With PBE0-D3(BJ)//ωB97X-D3(BJ), we obtain for WOF3I + HI → WOF2I2 + HF (gas-phase protonolysis) (remark: the same calculation in ωB97M-V missed its lab check on transition metals' reaction enthalpies) an enthalpy change from reactants to products at 298 K of 19.6 kJ mol⁻¹. With HSE, we obtain for the (Hf_Ga–O_i) defect complex in β-Ga2O3 (energetically preferred configuration in each charge state) (remark: not checked against measurements) a (+1/-1) charge transition level above the VBM at -1.5% hydrostatic volume change of 2.461 eV, a (+1/-1) charge transition level above the VBM at +1.5% hydrostatic volume change of 2.402 eV, a (+1/-1) charge transition level above the VBM at +2% biaxial strain in the (001) plane of 2.236 eV, a defect level E(+1/-1) − Ev, uniaxially stressed along [100] to -1% strain of 2.444 eV and a defect level E(+1/-1) − Ev, uniaxially stressed along [100] to +1% strain of 2.415 eV. With PBEsol on r²SCAN geometries, we obtain for Ta migration by the vacancy mechanism in Ru2Al3 in I4/mmm (starting from Ta on Ru's site and a vacancy of Ru, whose lowest pair has Ta moved to Al's site) (remark: not checked against measurements; the host rearranges differently round the pair and the lone vacancy) an Eb(solute–vacancy), with Eb > 0 for attraction of 0.26 eV. With r²SCAN-D4/SMD//B3LYP-D4, we obtain for the OH⁻ etching of the Si-H bond of the Si(CH3)3-H cluster (model for H-rich SiC or SiCO) in water (3 additional explicit H₂O, etchant at 1 mol L⁻¹, associative reaction path) (remark: this method missed its lab check; the change with temperature is unreliable) a decadic logarithm of the Eyring–Polanyi rate per bond in s⁻¹ at 80 °C with etchant at 1 mol dm⁻³ of -0.5. Calculations on those unreacted Ge-H bonds that were held in place (14 per cell) around the step H* + H* → H2(g) (with both atoms from the first of two neighbouring top atoms that aren't dimerised (GeH-H and GeH-H); each site atom also has an outer H) on H-covered Ge(001)-2×1 (2.6 nm² cell) with finite-field PBEsol (remark: not checked against measurements; each bond is taken as a local mode) yield an integrated molar absorption coefficient summed over their IR stretching bands (before the step, field normal to the surface) of 336 km/mol. With PBEsol on r²SCAN geometries, we obtain for K at an Ti site in a-TiN (mean across local environments, one per site) (remark: not checked against measurements; a learned potential made the glass; some hops differ from the host atom's; only 2 sites gave a value; sites were chosen for an easy hop of the host's atom) a vacancy binding energy, Eb, with a neighbouring Ti vacancy (positive if attractive) of 0.07 eV and a Q − Q_self for the vacancy hop, with Ti as the self-diffusing atom (barrier difference less binding) of -0.15 eV. With PBEsol on rescaled r²SCAN geometries, we obtain for a free-standing 3.1 nm thick (110) film of ScAl in Pm-3m (13 atomic layers) an electronic density of states at the Fermi energy, N(EF) of 0.461 states/(eV atom). Calculations on a W atom (in a molecule with no bond to the surface; bonded to 6 Cl) of intact adsorbed WCl6 on amorphous SiO2 with 4.1 OH per nm² (coverage 0.69 per nm²) with HSE06 ΔSCF on r²SCAN+rVV10 geometries (remark: its lab check passed, but had no case like this; one small patch, and a learned potential made the glass; the surface is metastable, as it has a lower form; its calibration, in a metal, may not carry over; less sure, as electrons probably drifted into a level that the hole pulls down; functionals disagree widely; less sure for a transition metal in a compound) yield a W 4f7/2 core-level binding energy (CLBE, from the surface's pre-adsorption vacuum level, aligned to one measured peak) of 43.03 eV. With r²SCAN+rVV10, we obtain for a Ge dangling bond (backed by three Ge) near the interface of Al2O3 on Ge(001) (0.7 Å into the Ge from interface 1, the upper (001) face of Ge against Al2O3, total charge 0, reaction: Ge-H + H2O → Ge-OH + H2) (remark: one path at one site in one model; an end point may not be fully relaxed; the climb out of an intermediate well exceeds this barrier; more than one step, with one saddle converged; not checked against measurements) a reverse barrier of 0.97 eV. Calculations on an In atom (bonded to 5 O; to 6 O without the defect; 2.44 Å from the defect) at an O vacancy holding one H (charge +1; as H on metal; the missing O was bonded to 1 In and 3 Zn; nearest metals Zn at 1.8 Å, Zn at 1.8 Å, Zn at 2.0 Å, In at 2.4 Å and Ga at 3.6 Å) in In-Ga-Zn oxide (amorphous, 1:1:4 metal atomic ratio) with LAK on r²SCAN geometries (remark: such values missed their lab check, which had only other elements; a learned potential made the glass) yield a ¹¹⁵In quadrupole coupling C_Q (eQV_zz/h) of -217 MHz. Calculations on one impact of a neutral 25 eV Ar atom on fluorinated monoclinic HfO2(-111), with 18.3 F per nm², after adding 6.1 HF per nm² (perpendicular impact on a slab at 0 K, lateral offsets of 1.12 Å from H lying 2.2 Å below the uppermost host atom and 0.58 Å from O lying 2.9 Å below it, depth negative above that atom) with r²SCAN molecular dynamics (remark: the total energy wasn't well conserved; one trajectory, not a mean) yield a projectile kinetic energy at 1.2 fs of 25.01 eV, a projectile kinetic energy at 7.1 fs of 24.99 eV, a projectile kinetic energy at 13 fs of 24.95 eV, a projectile kinetic energy at 18.9 fs of 24.93 eV, a projectile kinetic energy at 24.9 fs of 24.97 eV and a projectile kinetic energy at 30.8 fs of 24.87 eV. With rev-vdW-DF2, we obtain for Mo(NH3)I2 on β-Mo2N(001) with both Mo and N atoms in the terminating layer (remark: this method missed its lab check; some starts fell apart, so it may be short-lived) a formation energy taking Mo(s), HI(g), NH3(g) and H2(g) as the reference states of -4.26 eV. With rev-vdW-DF2, we obtain for the reaction Ru(cymene)(chd)* + O* → Ru(cyclo[CH2CHCHCHCHCH])(cymene)* + OH* on Ru(0001) precovered with 5.0 O per nm² (1.59 nm² cell, chd: 1,3-cyclohexadiene, cymene: p-cymene) (remark: this method missed its lab check on clean surfaces' barriers) a transition-state energy relative to the separately adsorbed reactants of 1.23 eV. Calculations on the gas-phase dissociation Mo(CO)5(SMe2)⁻ (in loosely held pieces) → Mo(CO)5⁻ + Me2S with ωB97M-V//ωB97X-D3(BJ) (remark: not checked against measurements) yield a ΔE_diss(0 K) of 0.22 eV. With DD-PBE0 on HSE06 geometries, we obtain for Y_Hf in zircon-type HfSiO4 (charge 0, spin 1/2, about C1 symmetry, nucleus: O with 1 Si at 1.64 Å and 2 Hf at 2.14 to 2.26 Å, 2.66 Å from the atom with the most spin) (remark: the defect's images may have set the spin's place) an isotropic hyperfine parameter a for ¹⁷O of -5.39 MHz, a ¹⁷O anisotropic HFCC A_aniso (A∥ = A_iso + 2A_aniso) of -2.53 MHz, a ¹⁷O quadrupole coupling constant of 3.40 MHz and a Voronoi spin population of the atom of 0.013 electrons. Calculations on Ni on Zn's site in Zn2SnO4 in P4122 (on the 4a site with 6 O neighbours at a mean 2.13 Å) with G0W0@r²SCAN + r²SCAN relaxation energies (remark: less sure for a partly filled d or f shell; the host's gap may be too narrow; not converged with the cell's size; not checked against measurements) yield an E(2+/+) - E_VBM of 1.17 eV. With r²SCAN, we obtain for a Zn atom (bonded to 4 O; 3.18 Å from the defect) at interstitial H (charge -1; as H on metal; nearest metals Zn at 1.7 Å, Ga at 1.8 Å, Zn at 3.1 Å, Zn at 3.2 Å and Ga at 3.2 Å) in amorphous Ga-Zn oxide (Ga:Zn = 1:1) (remark: such values missed their lab check; a learned potential made the glass; usually not the lowest form at this charge; the sign means little, as η is near 1) a C_Q(⁶⁷Zn) of 19.5 MHz and an EFG asymmetry parameter η of 0.98. With GGA-PBEsol, we obtain for the band of the O-H stretch of weakly hydrogen-bonded OH bonded to Ga (the higher in wavenumber of 2 such; one mode per cell) on GaN(0001) with H2O on one quarter of the topmost Ga atoms and OH on all the others (in-plane cell area of 1.0 nm²) (remark: not checked against measurements; the slab has an unscreened polarization field; another conformer than in r2SCAN+rVV10; rough, from few k-points) a sum of the two in-plane components of the infrared intensity per cell of 81 km/mol. Calculations on Al0.75Sc0.25N in the zinc blende structure with hafnium occupying 4.17% of the cation sites and carbon 4.17% of the anion sites (σ = 0, single SQS configuration, Al34Sc12Hf2C2N46) with LDA (remark: not checked against measurements) yield an energy relative to the wurtzite phase of 114.8 meV per formula unit. Calculations on fluorinated rutile GeO2(110), with 5.6 terminal F and 5.6 bridging F per nm², after replacing 1.9 O per nm² by 2 F each (1.07 nm² cell) with r²SCAN+rVV10 (remark: a rebuilt layer, which a real surface needn't reach; sensitive to the slab's thickness) yield a mean q_Bader of added F (bound to 2 Ge, at least one of them > 0.6 Å above the F) of -0.75 e and a mean bonded F–Ge interatomic distance for introduced fluorine (coordinated by 2 Ge, at least one exceeding its height by more than 0.6 Å) of 1.904 Å. With RPBE//r²SCAN+rVV10, we obtain for the etch step (*N)3SiF + HF(g) + HF(g) → (*N)2SiF2 + *NH + HF(g) (HF breaking the Si-N back bond, with a second HF as the proton's relay) on amorphous Si3N4 with 4.3 NH2 and 4.3 NH per nm² (at the Si that starts bonded to F at 1.60, N at 1.73, N at 1.76 and N at 1.78 Å, whose 1.78 Å bond breaks, 1.16 nm² cell) (remark: not checked against measurements; a proton is already shared or passed in the adsorbed state; one patch of a glass that a learned potential made; one site of one small amorphous model; the surface is metastable, as it has a lower form) a coadsorption energy E_coads of both reactant molecules (negative = bound) of -0.87 eV. Calculations on the product complex of the gas-phase reaction Ti(N(CH3)2)4 + Si(NH2)4 → Ti(N(CH3)2)3(NH2) + Si(NH2)3(N(CH3)2) (singlet; second reactant: a molecular model of an amino group; surface modeled: silicon nitride) with PW6B95-D3(BJ)//ωB97X-D3(BJ) (remark: not checked against measurements) yield a relative enthalpy ΔH at 298 K (isolated reactants taken as zero) of -15.7 kJ mol⁻¹. Calculations on an ordered monolayer of the silanetriol C6H8O3Si (O-H* + R-Si(OH)3 → O-Si(OH)2R* + H2O, R = phenyl) on hydroxylated rutile SnO2(110), with 4.7 terminal OH and 4.7 bridging OH per nm² (coverage 3.11 molecules nm⁻², 2 per surface cell) with r²SCAN+rVV10 on rev-vdW-DF2 geometries (remark: not checked against measurements; sensitive to the slab's thickness; the silanes aren't cross-linked; includes a rearrangement of the surface) yield an energy of reaction per attached molecule starting from the unfunctionalised substrate and the gas (negative if downhill) of -0.82 eV. With TASK on r²SCAN+rVV10 geometries, we obtain for a short-circuited capacitor of tetragonal P4mm PbTiO3(001) with Ru-terminated RuAl(001) electrodes (16-cation-plane film, TiO2-terminated at the bottom and PbO-terminated at the top, RuAl (CsCl type) strained to the film in-plane lattice, sharp interfaces, single domain, polarization down, away from the top electrode) (remark: not checked against measurements; the electrode is strained by up to 8.0%; carriers spilled into the film in r2SCAN+rVV10, so barriers and fields reflect a pinned band edge, not the interface) an out-of-plane electric field in the film (negative when opposite to the polarization) of -2.0 MV/cm.